With vdW-DF2, we obtain for a (001) film of MoIr2 (about 11 Å thick ({0001} on the underlying hexagonal axes)) a vacuum work function of 4.68 eV.